Calculated properties

bare Cu(111) slab, surface Cu atom (bonded to 9 Cu, and to C of the adsorbate; 0.2 Å above the adsorbate-free surface's top heavy atom; one of 2 alike) beside the adsorbed product of the step Mo(CO)6 → Mo(CO)5* + CO*, adsorbate coverage of 1.14 per nm² by PBEsol ΔSCF on r2SCAN+rVV10 geometries (remark: its lab check passed, but had no case like this; the product may have lower forms) -> core-level Cu 2p3/2 binding energy (from the Fermi level, calibrated to one measured line) 932.64 eV, core-level Cu 2p3/2 binding-energy shift (relative to the substrate's own line) -0.17 eV